Relaxed structures from a DFT study of these cases:
- interstitial O in Al3Zr (I4/mmm)
- interstitial O next to a vacancy of Zr in Al3Zr (I4/mmm)
- off-center O on Al's site in Al3Zr (I4/mmm)
- interstitial O next to a vacancy of Al in Al3Zr (I4/mmm)

They can include metastable forms and reference structures, such as a clean host or a free molecule. Learned potentials proposed many of the starting structures, and made any amorphous part.

A periodic cell (Al150OZr50), relaxed in r2SCAN:
201
Lattice="10.0055 -10.0055 -8.6106 10.0055 10.0055 8.6106 -10.0055 -10.0055 8.6106" pbc="T T T"
Al 8.004 -8.004 -6.451
Al 6.005 -12.008 -4.312
Al 8.003 -10.009 -4.313
Al 6.007 -8.006 -4.309
Al 10 -8.009 -4.31
Al 8.004 -6.004 -4.306
Al 11.995 -6.012 -4.305
Al 6.006 -10.009 -2.165
Al 6.006 -6.005 -2.162
Al 9.999 -6.006 -2.16
Zr 4.005 -12.009 -2.045
Zr 4.01 -8.013 -2.046
Zr 8.004 -8.007 -2.046
Zr 4.011 -4.003 -2.045
Zr 8.003 -4.002 -2.046
Zr 11.996 -4.006 -2.04
Al 0.005 -18.007 -0.004
Al 2 -16.011 0.001
Al 0 -14.007 0.002
Al 4.001 -14.007 0.003
Al 2.003 -12.008 0.004
Al 6.002 -12.006 -0.006
Al 0.002 -10.011 0.003
Al 4.005 -10.008 0.003
Al 8.006 -9.999 -0.005
Al 2.007 -8.01 0.003
Al 6.005 -7.997 -0.003
Al 10.005 -8.003 0
Al 0.007 -6.017 0.004
Al 4.01 -6.006 0.002
Al 8.006 -6 -0.001
Al 11.991 -6.009 0.004
Al 2.017 -4.011 0.005
Al 6.005 -4.002 0.001
Al 10.001 -4.002 0.001
Al 13.98 -4.006 0.018
Al 0.016 -2.003 -0.007
Al 4.006 -2 0
Al 8.003 -2 0.001
Al 11.996 -2 0.002
Al 16.004 -2 -0.031
Al 6.004 0 0.002
Al 10 0.002 0.003
Zr -0.001 -16.008 2.047
Zr 0 -12.008 2.048
Zr -0.002 -8.006 2.045
Zr 4 -7.999 2.045
Zr 8.007 -7.99 2.039
Zr -0.005 -4.001 2.03
Zr 4.004 -4.001 2.047
Zr 8.003 -3.999 2.047
Zr 12.002 -4.001 2.049
Zr -0.005 -0.005 2.036
Zr 4.003 -0.001 2.047
Zr 8.003 0 2.048
Zr 12.005 -0.002 2.045
Zr 16.01 -0.005 2.03
Zr 4.005 -12.004 2.062
Al 6.013 -9.992 2.132
Al -2.004 -2.004 2.139
Al -2.001 -14.008 2.164
Al 1.998 -14.01 2.169
Al -2 -10.009 2.162
Al 1.998 -10.003 2.157
Al -2.003 -6.007 2.163
Al 2 -6.001 2.158
Al 6.003 -5.998 2.164
Al 10.005 -6 2.162
Al 2.002 -2.002 2.159
Al 6.003 -2.001 2.164
Al 10.002 -2 2.162
Al 14.004 -2.003 2.163
Al 1.998 1.998 2.154
Al 6.001 1.998 2.169
Al 10.008 1.998 2.157
Al 14.01 2 2.158
Al -4 -14.007 4.306
Al -0.006 -14.009 4.307
Al 3.951 -14.025 4.308
Al -2.002 -12.006 4.307
Al 1.985 -12.001 4.313
Al 5.877 -11.835 4.271
Al -4 -10.007 4.306
Al -0.005 -10.004 4.306
Al 8.009 -9.971 4.295
Al 3.945 -9.948 4.317
Al -2.003 -8.004 4.305
Al 1.984 -7.987 4.305
Al 6.001 -7.99 4.304
Al 10.006 -7.999 4.305
Al -3.999 -6.002 4.305
Al -0.006 -5.996 4.302
Al 3.999 -5.997 4.306
Al 8.006 -5.995 4.305
Al 12.007 -6.002 4.308
Al -2.003 -4.001 4.298
Al 1.999 -3.999 4.302
Al 6.004 -4 4.306
Al 10.004 -4 4.306
Al 14.009 -3.999 4.305
Al -0.004 -2.003 4.298
Al 4.001 -2.002 4.305
Al 8.005 -2.002 4.307
Al 12.007 -2.003 4.305
Al 1.996 -0.005 4.301
Al 6.002 -0.006 4.307
Al 10.007 -0.005 4.306
Al 14.015 -0.006 4.302
Al 3.994 1.99 4.306
Al 8.01 1.985 4.313
Al 12.024 1.984 4.305
Al 10.063 3.945 4.317
Al 5.986 3.951 4.308
Al 14.014 3.999 4.306
Al 3.995 -11.99 6.432
Al -4.001 -8.002 6.448
Al 8.009 -7.993 6.446
Al -4 -4 6.45
Al -0.003 -3.999 6.446
Al 4 -3.999 6.449
Al 12.008 -4.001 6.448
Al -0.003 -0.003 6.439
Al 8.021 3.995 6.432
Al -4 -12.006 6.45
Al -0.007 -12.005 6.452
Al -0.007 -7.999 6.452
Al 3.985 -7.982 6.462
Al 8.005 -4 6.45
Al 3.999 -0.006 6.45
Al 8.006 -0.007 6.452
Al 12.012 -0.007 6.452
Al 3.968 3.968 6.468
Al 12.029 3.985 6.462
Zr -5.998 -10.003 6.566
Zr -2.003 -10.003 6.566
Zr 1.988 -9.997 6.57
Zr 5.976 -9.94 6.589
Zr -6.001 -6.001 6.569
Zr -2.004 -6.001 6.566
Zr 1.992 -5.996 6.564
Zr 6.002 -5.995 6.566
Zr 10.008 -5.998 6.566
Zr -2.001 -2.001 6.563
Zr 1.998 -2.001 6.565
Zr 6.003 -2.003 6.565
Zr 10.008 -2.003 6.566
Zr 1.991 1.991 6.567
Zr 6 1.99 6.571
Zr 10.014 1.988 6.57
Zr 5.935 5.935 6.595
Zr 10.07 5.976 6.589
Al -8.002 -10.001 8.607
Al 3.988 -9.999 8.614
Al 8.003 -9.989 8.603
Al -6.006 -8.006 8.612
Al -2.003 -8.002 8.615
Al 1.996 -7.998 8.614
Al 5.994 -7.989 8.615
Al -4.001 -6.005 8.614
Al -0.002 -6.001 8.614
Al 4 -5.995 8.612
Al 8.006 -5.999 8.61
Al -2.001 -4.003 8.604
Al 2.008 -4.001 8.608
Al 6.004 -4 8.612
Al 0.006 -1.999 8.606
Al 4.005 -1.999 8.61
Al 8.005 -2.003 8.612
Al 2.003 -0.001 8.611
Al 6.004 -0.005 8.612
Al 3.996 1.985 8.615
Al 8.006 1.991 8.612
Al 5.999 3.974 8.629
Al 8.005 5.999 8.579
Zr -6.013 -6.013 10.649
Zr -1.984 -1.984 10.62
Zr 2.015 -1.998 10.65
Zr 6.003 6.003 10.635
Zr -1.998 -6 10.673
Zr 2.007 -6.006 10.655
Zr 6.005 -6.001 10.658
Al -4.006 -4.006 10.741
Al 0.014 -3.993 10.742
Zr 6.006 -2.002 10.658
Zr 2.002 2.002 10.659
Zr 6.005 1.996 10.66
Al 4.007 -4.003 10.774
Al 0.008 0.008 10.77
Al 4.006 -0.001 10.773
Al 4 4 10.788
Al -1.829 -4.128 12.881
Al 2.015 -4.004 12.915
Al 0.035 -1.996 12.905
Al 4.011 -2 12.916
Al 2.007 0 12.916
Al 4.003 2.002 12.918
O -2.948 -2.948 13.698
Al -2.009 -2.009 15.035
Al 2.013 -1.997 15.057
Al 2 2 15.061
Zr -0.004 -0.004 15.175

A periodic cell (Al150OZr49), relaxed in r2SCAN:
200
Lattice="10.0055 -10.0055 -8.6106 10.0055 10.0055 8.6106 -10.0055 -10.0055 8.6106" pbc="T T T"
Al 8.005 -8.003 -6.448
Al 6.001 -12.008 -4.31
Al 8.006 -10.002 -4.311
Al 6.008 -8.006 -4.307
Al 10.006 -8.003 -4.307
Al 8.006 -6.007 -4.303
Al 12.013 -5.997 -4.306
Al 6.008 -6.007 -2.16
Al 10.002 -6.009 -2.158
Al 6.013 -10.014 -2.149
Zr 8.004 -8.005 -2.054
Zr 3.999 -12.006 -2.049
Zr 4.013 -8.011 -2.038
Zr 4.012 -4.007 -2.041
Zr 8.006 -4.004 -2.046
Zr 12 -4.008 -2.039
Al 0.006 -18.002 -0.001
Al 2.014 -16.001 0.012
Al 0.001 -14.003 0.001
Al 4.013 -13.984 0.007
Al 1.992 -11.998 -0.011
Al 6.045 -11.995 0.036
Al 7.999 -10.058 0.035
Al 4.006 -10.005 -0.004
Al 2 -8.001 -0.003
Al 6.015 -8.023 0.005
Al 9.985 -8.03 0.011
Al 4.006 -6.006 0
Al 8.004 -6.012 -0.002
Al 11.996 -6.017 0.006
Al 2.002 -4 -0.008
Al 6.006 -4.007 0
Al 10.002 -4.01 0
Al 13.997 -4.012 0.004
Al 4.009 -2.001 0
Al 8.006 -2.005 0
Al 12.003 -2.005 -0.001
Al 16.004 -2.001 -0.001
Al 6.007 0.001 0.001
Al 10.009 -0.006 -0.004
Zr 0 -16.006 2.044
Zr -0.003 -12.004 2.041
Zr 3.942 -11.983 2.018
Zr -0.007 -8 2.042
Zr 4.001 -8.001 2.039
Zr -0.002 -4.001 2.035
Zr 4.003 -4 2.043
Zr 8.005 -4.01 2.045
Zr 12.004 -4.007 2.045
Zr 0.001 0.001 2.032
Zr 4.005 0 2.044
Zr 8.007 -0.003 2.041
Zr 12.011 -0.007 2.042
Zr 16.01 -0.002 2.035
Al 6.053 -10.08 2.123
Zr 8 -8.013 2.054
Al -2.003 -14.004 2.165
Al 2.004 -14.008 2.169
Al -2.006 -10.005 2.162
Al 1.988 -9.989 2.157
Al -2.005 -6.004 2.164
Al 2.002 -6.002 2.16
Al 6.002 -6.009 2.165
Al 10.003 -6.014 2.164
Al -2.002 -2.002 2.156
Al 2.002 -2 2.163
Al 6.007 -2.003 2.165
Al 10.006 -2.006 2.162
Al 14.007 -2.005 2.164
Al 2.015 2.015 2.168
Al 6.003 2.004 2.169
Al 10.022 1.988 2.157
Al 14.009 2.002 2.16
Al -4.001 -14.01 4.306
Al -0.001 -14.01 4.307
Al 4.015 -13.996 4.294
Al -2.003 -12.008 4.305
Al 1.999 -12.005 4.306
Al 5.915 -11.956 4.312
Al -4.003 -10.005 4.308
Al -0.002 -10.004 4.304
Al 3.992 -9.975 4.28
Al 8.024 -9.893 4.335
Al -2.004 -8.003 4.308
Al 1.992 -7.998 4.306
Al 5.979 -7.992 4.294
Al 10.029 -7.988 4.308
Al -4.001 -6.001 4.308
Al -0.005 -6.002 4.304
Al 3.998 -5.994 4.306
Al 8.002 -6.008 4.316
Al 12.01 -5.997 4.313
Al -2.002 -4.005 4.301
Al 1.999 -3.997 4.304
Al 6.001 -4.001 4.306
Al 10.006 -4.003 4.308
Al 14.01 -4.001 4.308
Al 0.003 -1.999 4.3
Al 3.999 -1.999 4.308
Al 8.003 -2.003 4.305
Al 12.008 -2.004 4.308
Al 2.002 0.001 4.304
Al 6.001 -0.001 4.307
Al 10.007 -0.002 4.304
Al 14.009 -0.005 4.304
Al 4.009 2.007 4.305
Al 8.006 1.999 4.306
Al 12.013 1.992 4.306
Al 6.015 4.015 4.294
Al 10.036 3.992 4.28
Al 14.017 3.998 4.306
Al -3.999 -12.007 6.449
Al 0.001 -12.008 6.445
Al 0 -8.004 6.446
Al 8.008 -7.987 6.439
Al 8.003 -3.999 6.449
Al 8.003 0.001 6.445
Al 12.007 0 6.446
Al 3.992 3.992 6.445
Al 3.995 -12.014 6.452
Zr 6.008 -10.009 6.538
Al -3.997 -8.001 6.455
Al 4.001 -8.001 6.452
Al -3.99 -3.99 6.46
Al -0.009 -3.992 6.461
Al 3.999 -3.997 6.451
Al 12.01 -3.997 6.455
Zr -2.001 -2.001 6.548
Al -0.012 -0.012 6.465
Al 3.997 -0.003 6.453
Al 7.997 3.995 6.452
Al 12.01 4.001 6.452
Zr 10.002 6.008 6.538
Zr -5.992 -10 6.574
Zr -1.999 -10.009 6.564
Zr 1.998 -10.003 6.566
Zr -5.988 -5.988 6.582
Zr -2 -6.007 6.562
Zr 1.994 -5.993 6.572
Zr 5.999 -5.994 6.57
Zr 10.011 -5.992 6.574
Zr 2.001 -2.001 6.557
Zr 6.002 -1.999 6.565
Zr 10.002 -1.999 6.564
Zr 1.988 1.988 6.575
Zr 5.998 1.994 6.572
Zr 10.008 1.998 6.566
Zr 5.985 5.985 6.597
Al -7.997 -9.999 8.609
Al 4.004 -10.006 8.603
Al 8.004 -10.002 8.603
Al -5.995 -7.992 8.623
Al -1.993 -8.014 8.599
Al 2.004 -8.005 8.608
Al 6.005 -8.003 8.603
Al -3.979 -5.992 8.618
Al 0.001 -5.999 8.607
Al 3.999 -5.999 8.611
Al 8.005 -5.997 8.611
Al -1.989 -3.96 8.647
Al 1.982 -3.99 8.616
Al 5.998 -3.999 8.61
Al -0.053 -2.006 8.645
Al 3.994 -2.002 8.608
Al 8.001 -1.999 8.61
Al 1.976 -0.02 8.622
Al 5.996 -0.003 8.611
Al 9.999 0.004 8.606
Al 3.989 1.99 8.616
Al 8.001 1.998 8.61
Al 5.994 3.992 8.615
Al 10.005 4.004 8.603
Al 8.005 5.998 8.609
Al 10.009 8.004 8.603
Zr -1.977 -6.063 10.629
Zr 2.004 -6.005 10.65
Zr 6 6 10.649
Zr -5.971 -5.971 10.655
Zr 6.005 -6.003 10.653
Al -0.075 -3.952 10.734
Al -3.807 -3.807 10.748
Zr 1.992 -2.005 10.665
Zr 5.995 -2.001 10.655
Zr 1.982 1.982 10.66
Zr 5.999 1.998 10.655
Al 3.997 -4.004 10.775
Al -0.119 -0.119 10.782
Al 3.991 -0.002 10.775
Al 3.992 3.992 10.777
O -2.828 -2.828 11.961
Al -1.951 -4.09 12.923
Al 2.013 -4.026 12.904
Al 0.112 -1.982 12.945
Al 3.998 -2.003 12.927
Al 2.017 0.023 12.919
Al 4.009 2.005 12.924
Al 2.018 -1.998 15.05
Al -2.005 -2.005 15.077
Al 2.011 2.011 15.08
Zr 0.01 0.01 15.174

A periodic cell (Al149OZr50), relaxed in r2SCAN:
200
Lattice="10.0055 -10.0055 -8.6106 10.0055 10.0055 8.6106 -10.0055 -10.0055 8.6106" pbc="T T T"
Al 8.003 -8.018 -6.49
Al 11.994 -8.002 -6.454
Al 8.023 -11.978 -6.385
Al 6.001 -11.996 -4.304
Al 8.009 -9.986 -4.307
Al 6.007 -8.001 -4.306
Al 10.006 -8.003 -4.308
Al 8.006 -6.001 -4.306
Al 12.003 -6.003 -4.306
Al 6.006 -10.001 -2.159
Al 10.003 -10.002 -2.159
Al 6.005 -5.997 -2.169
Al 10.01 -5.995 -2.164
Zr 3.992 -16.015 -2.047
Zr 4.006 -12.008 -2.042
Zr 4.005 -8.001 -2.039
Zr 8.007 -7.997 -2.033
Zr 12.003 -8.005 -2.038
Zr 3.995 -3.996 -2.043
Zr 8.007 -3.992 -2.04
Zr 12.025 -3.992 -2.041
Al 16.327 -1.878 -0.052
Al 1.983 -16.028 0.005
Al 0.003 -13.996 0.007
Al 3.991 -14.015 -0.004
Al 2.001 -12.002 0.001
Al 6.002 -12.01 -0.004
Al -0.001 -10.005 0.002
Al 4.004 -10.006 -0.002
Al 8.003 -10.005 0.002
Al 2.002 -8.009 0.001
Al 6.004 -7.999 0.001
Al 10.008 -7.995 0.005
Al 0.013 -6.02 0.001
Al 4 -5.998 -0.001
Al 8.006 -5.997 0.002
Al 12.02 -5.996 0.002
Al 2 -4.009 0.007
Al 6.001 -3.993 -0.001
Al 10.015 -3.996 -0.001
Al 14.032 -3.984 0.001
Al 0.007 -2.029 0.044
Al 3.979 -1.998 0.004
Al 8.009 -1.997 0
Al 12.022 -1.994 0.001
Al 5.995 -0.001 -0.001
Al 14.095 -0.013 -0.001
Zr -0.009 -15.999 2.048
Zr 4.003 -12.011 2.039
Zr 0.001 -8.008 2.048
Zr 4.003 -8.001 2.041
Zr 8.006 -8.002 2.049
Zr -0.009 -4.01 2.045
Zr 4.006 -4 2.046
Zr 8.007 -3.997 2.043
Zr 12.016 -3.996 2.042
Zr 3.99 -0.001 2.042
Zr 8.007 -0.001 2.041
Zr 12.029 0 2.036
Zr 0.002 -11.999 2.051
Zr 12.002 -8.005 2.054
Zr 0.014 0.002 2.069
Zr 15.996 0.019 2.099
Al -2.002 -13.994 2.167
Al 1.998 -14.008 2.162
Al -2.003 -10.004 2.167
Al 2.006 -10.004 2.171
Al 6.001 -10.006 2.154
Al -2.007 -6.011 2.155
Al 2.001 -6.003 2.152
Al 6.003 -5.998 2.163
Al 10.011 -5.997 2.162
Al 1.999 -2.006 2.166
Al 6.001 -1.997 2.162
Al 10.015 -1.996 2.159
Al 14.028 -1.993 2.167
Al 5.997 1.993 2.157
Al 10.014 1.994 2.155
Al 14.015 2.012 2.156
Al -4.003 -14.002 4.31
Al 0.002 -14.001 4.31
Al 4 -14.015 4.305
Al -2.001 -12 4.311
Al 2.014 -12.005 4.311
Al 5.988 -12.023 4.29
Al -4.011 -10.005 4.313
Al 0.008 -10.005 4.31
Al 4.01 -10.01 4.303
Al 7.996 -9.991 4.263
Al -2.003 -8.006 4.308
Al 2.007 -7.999 4.308
Al 5.979 -7.983 4.294
Al 10.013 -8.005 4.319
Al -4.002 -6.004 4.3
Al 0 -6.006 4.303
Al 3.994 -5.992 4.305
Al 8.005 -5.981 4.307
Al 12.006 -6.002 4.311
Al -2.004 -4.005 4.304
Al 1.997 -4 4.305
Al 5.999 -3.993 4.307
Al 10.013 -3.993 4.305
Al 14.017 -4.003 4.299
Al 0.007 -1.994 4.312
Al 4 -1.995 4.305
Al 8.006 -1.997 4.304
Al 12.016 -1.996 4.3
Al 1.995 0.003 4.303
Al 6.001 -0.002 4.303
Al 10.011 -0.001 4.302
Al 14.017 0.011 4.306
Al 3.995 1.995 4.303
Al 8.005 1.989 4.3
Al 12.013 1.998 4.303
Al 5.995 3.982 4.296
Al 10.013 3.986 4.301
Al 14.009 4.005 4.306
Al -4.011 -12.001 6.449
Al 0.014 -11.999 6.449
Al -4.013 -8.01 6.449
Al 8 -7.913 6.399
Al -4.004 -4.007 6.44
Al -0.003 -4.003 6.442
Al 12.008 -3.999 6.45
Al 3.997 0 6.445
Al 12.013 -0.001 6.441
Al 8.006 3.981 6.446
Al 4.065 -11.994 6.475
Zr 6.047 -9.954 6.519
Al 0.009 -8.009 6.451
Al 4.001 -7.977 6.473
Al 11.962 -8.022 6.475
Al 3.998 -3.993 6.454
Al 8.003 -3.983 6.453
Al 8.005 -0.001 6.45
Al 3.995 3.987 6.451
Al 12.01 3.996 6.453
Zr -6.034 -10.008 6.577
Zr -2 -10.006 6.569
Zr 2.039 -10.005 6.574
Zr 9.862 -10.04 6.624
Zr -2.003 -6.01 6.564
Zr 1.999 -5.997 6.566
Zr 5.997 -5.979 6.569
Zr 10.004 -5.98 6.573
Zr -2.002 -2.001 6.573
Zr 1.997 -1.999 6.572
Zr 5.999 -1.994 6.567
Zr 10.01 -1.995 6.566
Zr 5.999 1.99 6.563
Zr 10.01 1.991 6.563
Zr 5.984 5.948 6.554
Zr 10.011 5.984 6.566
O 7.695 -10.954 7.594
Al -8.06 -9.995 8.614
Al 0.013 -10.003 8.607
Al -6.019 -8.011 8.611
Al -2.001 -8.011 8.606
Al 2.016 -8.004 8.61
Al 6.059 -8.015 8.618
Al 9.927 -8.024 8.623
Al -4.011 -6.014 8.604
Al 0.004 -6.013 8.608
Al 4.012 -6.01 8.617
Al 8 -5.957 8.614
Al -2.003 -4.01 8.603
Al 2.005 -4.004 8.613
Al 5.995 -3.988 8.618
Al -0.002 -2.003 8.611
Al 3.998 -1.995 8.616
Al 8.003 -1.997 8.615
Al 1.998 0.001 8.617
Al 6.001 0 8.615
Al 4 1.997 8.614
Al 8.004 2.001 8.613
Al 5.993 3.99 8.614
Al 8.015 5.923 8.589
Zr -6.01 -6.009 10.65
Zr -2.001 -6.017 10.643
Zr -2.005 -2.016 10.642
Zr 6.032 6.032 10.625
Zr 2.002 -6.002 10.655
Zr 6.01 -5.991 10.66
Zr 1.994 -2.003 10.661
Zr 5.997 -1.993 10.664
Zr 5.998 1.996 10.661
Al -4.008 -4.016 10.756
Al 0 -4.012 10.76
Al 4.001 -3.999 10.775
Al -0.004 -0.002 10.774
Al 3.993 0.002 10.786
Al 4.01 4.01 10.763
Al -2.007 -4.062 12.871
Al 1.997 -4.006 12.921
Al -0.01 -2.015 12.915
Al 3.987 -1.998 12.927
Al 1.965 -0.008 12.939
Al 3.986 2.001 12.924
Al -2.031 -2.119 14.847
Al 1.959 -1.989 15.065

A periodic cell (Al149OZr50), relaxed in r2SCAN:
200
Lattice="10.0055 -10.0055 -8.6106 10.0055 10.0055 8.6106 -10.0055 -10.0055 8.6106" pbc="T T T"
Al 7.992 -11.984 -6.42
Al 7.992 -8.027 -6.42
Al 5.995 -12.003 -4.296
Al 7.987 -10.005 -4.269
Al 5.995 -8.008 -4.296
Al 10.007 -7.997 -4.269
Al 8.001 -6.007 -4.3
Al 12.007 -6.002 -4.298
Al 5.997 -10.005 -2.154
Al 5.998 -5.998 -2.161
Al 10.006 -5.999 -2.162
Zr 3.994 -12.012 -2.039
Zr 3.994 -7.999 -2.039
Zr 7.997 -7.996 -2.022
Zr 3.997 -3.995 -2.045
Zr 8.004 -3.997 -2.043
Zr 12.01 -3.997 -2.043
Al 1.991 -16.061 0
Al 0.004 -14.027 0
Al 3.985 -14.02 0
Al 1.995 -12.009 0
Al 5.993 -12.014 0
Al -0.002 -10.005 0
Al 3.991 -10.005 0
Al 7.998 -10.005 0
Al 1.995 -8.002 0
Al 5.993 -7.997 0
Al 10.007 -7.999 0
Al 0.004 -5.984 0
Al 3.985 -5.991 0
Al 8 -5.994 0
Al 12.019 -5.991 0
Al 1.991 -3.95 0
Al 6 -3.997 0
Al 10.008 -3.991 0
Al 14.025 -3.974 0
Al 4.002 -2.004 0
Al 8.003 -1.997 0
Al 12.014 -1.994 0
Al 16.098 -1.957 0
O 0.112 0 0
Al 2.035 0 0
Al 5.995 0 0
Al 10.008 0 0
Al 14.059 0 0
Zr -0.01 -16.045 2.036
Zr 0 -12.012 2.044
Zr 3.994 -12.012 2.039
Zr 0 -7.999 2.044
Zr 3.994 -7.999 2.039
Zr 7.997 -7.996 2.022
Zr -0.01 -3.966 2.036
Zr 3.997 -3.995 2.045
Zr 8.004 -3.997 2.043
Zr 12.01 -3.997 2.043
Zr 8.003 0 2.045
Zr 12.018 0 2.043
Zr 3.992 0 2.054
Zr 16.018 0 2.07
Al -1.997 -14.016 2.159
Al 1.991 -14.023 2.158
Al -1.997 -10.005 2.162
Al 1.998 -10.005 2.168
Al 5.997 -10.005 2.154
Al -1.997 -5.995 2.159
Al 1.991 -5.988 2.158
Al 5.998 -5.998 2.161
Al 10.006 -5.999 2.162
Al 2.003 -1.998 2.178
Al 6.001 -1.998 2.163
Al 10.009 -1.997 2.161
Al 14.021 -1.994 2.153
Zr 0.011 0 2.229
Al 2.003 1.998 2.178
Al 6.001 1.998 2.163
Al 10.009 1.997 2.161
Al 14.021 1.994 2.153
Al -4 -14.009 4.303
Al -0.001 -14.013 4.303
Al 4.002 -14.008 4.306
Al -1.999 -12.007 4.304
Al 2.001 -12.008 4.305
Al 5.995 -12.003 4.296
Al -4 -10.005 4.302
Al 0.001 -10.005 4.303
Al 4.003 -10.005 4.303
Al 7.987 -10.005 4.269
Al -1.999 -8.004 4.304
Al 2.001 -8.003 4.305
Al 5.995 -8.008 4.296
Al 10.007 -7.997 4.269
Al -4 -6.002 4.303
Al -0.001 -5.998 4.303
Al 4.002 -6.003 4.306
Al 8.001 -6.007 4.3
Al 12.007 -6.002 4.298
Al -2.004 -3.998 4.31
Al 2.002 -4.003 4.313
Al 6.005 -4.004 4.307
Al 10.005 -4.007 4.308
Al 14.008 -4.003 4.304
Al 0.002 -2.008 4.341
Al 4.007 -2.005 4.316
Al 8.007 -2.002 4.307
Al 12.007 -2.002 4.306
Al 2.02 0 4.344
Al 6.006 0 4.309
Al 10.007 0 4.307
Al 14.009 0 4.308
Al 4.007 2.005 4.316
Al 8.007 2.002 4.307
Al 12.007 2.002 4.306
Al 6.005 4.004 4.307
Al 10.005 4.007 4.308
Al 14.008 4.003 4.304
Al -4.005 -12.004 6.447
Al 0.004 -12.002 6.45
Al 7.992 -11.984 6.42
Al -4.005 -8.007 6.447
Al 0.004 -8.009 6.45
Al 7.992 -8.027 6.42
Al -4.007 -4.008 6.449
Al 0 -4.006 6.449
Al 8.009 0 6.448
Al 12.004 0 6.443
Al 4.016 -12 6.458
Zr 6.012 -10.005 6.541
Al 4.016 -8.011 6.458
Al 4.009 -4.01 6.456
Al 8.009 -4.01 6.451
Al 11.997 -4.017 6.453
Al -0.002 0 6.459
Al 4.006 0 6.452
Al 4.009 4.01 6.456
Al 8.009 4.01 6.451
Al 11.997 4.017 6.453
Zr -6.013 -10.005 6.557
Zr -2.002 -10.005 6.565
Zr 2.013 -10.005 6.568
Zr -6.008 -6.011 6.565
Zr -2.001 -6.009 6.567
Zr 2.004 -6.009 6.567
Zr 6.008 -6.007 6.566
Zr 9.995 -6.04 6.574
Zr -2.009 -2.01 6.589
Zr 2.008 -2.009 6.585
Zr 6.008 -2.002 6.567
Zr 10.006 -2.006 6.567
Zr 2.008 2.009 6.585
Zr 6.008 2.002 6.567
Zr 10.006 2.006 6.567
Zr 6.008 6.007 6.566
Zr 9.995 6.04 6.574
Al 9.838 -8.085 8.611
Al -6.003 -8.001 8.611
Al -2.002 -8.008 8.611
Al 2.008 -8.011 8.611
Al 6.093 -8.048 8.611
Al -4.006 -6.009 8.611
Al 0.003 -6.015 8.611
Al 4.019 -6.032 8.611
Al 7.987 -5.978 8.611
Al -2.005 -4.012 8.611
Al 2.014 -4.014 8.611
Al 6.001 -4.005 8.611
Al 0.001 -2.007 8.611
Al 4.011 -2 8.611
Al 8.008 -2.01 8.611
Al 2.005 0 8.611
Al 6.015 0 8.611
Al 4.011 2 8.611
Al 8.008 2.01 8.611
Al 6.001 4.005 8.611
Al 7.987 5.978 8.611
Al 9.838 8.085 8.611
Zr -2.009 -2.01 10.632
Zr 2.008 -2.009 10.636
Zr 2.008 2.009 10.636
Zr -6.008 -6.011 10.656
Zr -2.001 -6.009 10.654
Zr 2.004 -6.009 10.654
Zr 6.008 -6.007 10.655
Zr 6.008 -2.002 10.654
Zr 6.008 2.002 10.654
Zr 6.008 6.007 10.655
Al -4.007 -4.008 10.772
Al 0 -4.006 10.772
Al 4.009 -4.01 10.765
Al -0.002 0 10.762
Al 4.006 0 10.769
Al 4.009 4.01 10.765
Al -2.004 -3.998 12.911
Al 2.002 -4.003 12.908
Al 0.002 -2.008 12.88
Al 4.007 -2.005 12.905
Al 2.02 0 12.877
Al 4.007 2.005 12.905
Al 2.003 -1.998 15.043
Zr 0.011 0 14.992
Al 2.003 1.998 15.043
